LaPb2Ru2Si2Y in P-1, triclinic was studied in vdW-DF-cx (remark: doubtful: it includes the strain energy of another functional's geometry), where its energy of mixing from LaRuPbSi and YRuPbSi in the P21/m structure equals 6.843 meV/atom.